Within PBE+D3(BJ), a nanosheet of Bi1 Sb1 Se1 Te2 [#160] (2 layers) (remark: doubtful) is found to have an ionization energy of 5.0 eV.
A nanosheet of 3R-molybdenum(IV) telluride (1 layer) was studied in LDA, where its ionization energy equals 4.4 eV. Experimentally, MoTe2 (P63/mmc) has an ionisation energy of 4.9 eV ((0001) face, photoemission).
The (100) surface of MgCd4Se2Te3 [I-4m2] (4.5 Å film) was studied in PBEsol, where its ionization energy equals 5.4 eV.
Within BLYP, a nanosheet of ordered In0.5Ga0.5Se0.5Te0.5 (remark: doubtful) is found to have an ionization energy of 4.6 eV.
Within PBEsol, a (001)-oriented surface of Ge1 N2 O1 Si1 [#4] (14.4 Å film) is found to have an ionization energy of 6.5 eV.
A (11-20)-oriented surface of AgGaO2 (silver gallate) [#156] (8.0 Å film) was studied in PBE (remark: doubtful: the cells may differ in a second way, such as a distortion that only some of them made, so their differences needn't come from the stated change), where its ionization energy equals 6.2 eV.
Within HSEsol, a neutral Te-on-Se antisite defect (Te_{Se}) in a sheet of Sb1 Sc1 Se1 Te2 (35-atom cell) (remark: doubtful) is found to have an ionization energy of 5.5 eV.
A (10-10)-oriented surface of wurtzite lithium bromide [#186] (3.6 Å film) was studied in PBE, where its ionization energy equals 7.3 eV.
A Se atom occupying a Cl lattice site (Se_{Cl}) (next to 1 Mg and 2 Zn) in a sheet of Cl6 Mg2 Zn1 (1 in 18) was studied in HSE06@PBE (remark: doubtful), where its ionization energy equals 8.0 eV.
A (001)-oriented surface of rutile-type zirconium(IV) oxide (8.1 Å film) was studied in PBE, where its ionization energy equals 5.1 eV.
A nanosheet of Bi1 Ge1 Sb1 Te4 [#160] (2 layers) was studied in r2SCAN (remark: doubtful), where its ionization energy equals 4.8 eV.
A (100)-oriented surface of ordered CdS0.4Se0.4Te0.2 [#119] (6.5 Å film) was studied in r2SCAN, where its ionization energy equals 5.5 eV.
A (110)-oriented surface of rock salt lanthanum monoantimonide (9.1 Å film) was studied in r2SCAN, where its ionization energy equals 3.6 eV.
Within rev-vdW-DF2, a nanosheet of ordered SnS1.5Se0.5 [#6] (1 layer) (remark: doubtful) is found to have an ionization energy of 6.8 eV.
A (110)-oriented surface of Ca4 O5 Zn1 [#87] (5.3 Å film) was studied in RPBE, where its ionization energy equals 2.6 eV.
A (110)-oriented surface of ordered Sc0.5Al0.5N [#123] (10.7 Å film) was studied in r²SCAN+D3(BJ)-ATM, where its ionization energy equals 3.7 eV.
Within LDA, a (010)-oriented surface of Au1 Bi1 O3 [#40] (19.8 Å film) is found to have an ionization energy of 5.7 eV.
Within r²SCAN+D3(BJ)-ATM, a nanosheet of ordered GaTe0.5Se0.5 [#160] (4 layers) (remark: doubtful) is found to have an ionization energy of 4.3 eV.
A (11-20)-oriented surface of Ga3 P2 Sb1 [#156] (8.0 Å film) was studied in vdW-DF-C09, where its ionization energy equals 4.9 eV.
A (100)-oriented surface of scrutinyite (plumbic oxide) (10.1 Å film) was studied in PBEsol, where its ionization energy equals 7.7 eV.
The (11-20) surface of GeSi3 [R3m] (3.9 Å film, hydrogen-capped) was studied in PBE, where its ionization energy equals 5.0 eV.
Within r2SCAN, a (100)-oriented surface of Br1 H1 O1 Pb1 [#62] (7.3 Å film) is found to have an ionization energy of 6.8 eV.
Within r2SCAN, a (110)-oriented surface of thortveitite-type lutetium disilicate (15.9 Å film) is found to have an ionization energy of 6.9 eV.
A (11-20)-oriented surface of hexagonal-diamond germanium [#194] (6.0 Å film, hydrogen-capped) was studied in PBEsol, where its ionization energy equals 5.0 eV.
A sheet of In8Te2Se5S [Pm] (1 layer) was studied in PBE+D3(BJ), where its ionization energy equals 5.8 eV.
The (010) surface of GaAlAs2 [Cm] (4.0 Å film) was studied in LDA, where its ionization energy equals 5.5 eV.
A sheet of 3R-MoSe2 [R3m] (3 layers) was studied in PBE+D3(BJ) (remark: doubtful), where its ionization energy equals 5.0 eV.
The (110) surface of TiSnSe4 [Imma] (10.4 Å film) was studied in PBEsol, where its ionization energy equals 5.7 eV.
Within PBEsol, a (11-20)-oriented surface of Al1 B1 N1 Sb1 [#160] (6.8 Å film) is found to have an ionization energy of 4.4 eV.
Within PBEsol, a nanosheet of ordered GeI1.25Br0.75 (remark: doubtful) is found to have an ionization energy of 5.8 eV.
Within PBEsol+D3(BJ), a sheet of SrSbSe2F [P4/nmm] (1 layer) is found to have an ionization energy of 5.0 eV.
The (11-20) surface of InAl4P2As3 [R3m] (8.0 Å film) was studied in PBE, where its ionization energy equals 5.5 eV.